Computed values

r²SCAN gives intermetallic Ca5Ag4Au (P4/mmm) a density of states at the Fermi level of 0.76 per eV per atom.

r²SCAN predicts that intermetallic ZrPdCu2 (Pmmn) has an elastic constant C44 of 64.6 GPa, an elastic constant C55 of 17.4 GPa and an elastic constant C66 of 38.8 GPa.

r²SCAN predicts that Ir2Sn3 (P63/mmc) has an imaginary dielectric function ε_2 (interband only) at 0.5 eV of 37, an imaginary dielectric function ε_2 (interband only) at 0.75 eV of 26, an imaginary dielectric function ε_2 (interband only) at 1 eV of 18, an imaginary dielectric function ε_2 (interband only) at 1.25 eV of 26, an imaginary dielectric function ε_2 (interband only) at 1.5 eV of 21 and an imaginary dielectric function ε_2 (interband only) at 2 eV of 15.

r²SCAN+rVV10 predicts that C20H40CoN4O12 (P-1) has a number of electrons in occupied 2p states per N atom of 2.9, a VBM-referenced center of mass of the occupied N 2p partial DOS of -5.83 eV, a number of electrons in occupied 1s states per H atom of 0.6, a VBM-referenced center of mass of the occupied H 1s partial DOS of -6.97 eV, a number of electrons in occupied 3d states per Co atom of 7.2 and a VBM-referenced center of mass of the occupied Co 3d partial DOS of -1.79 eV.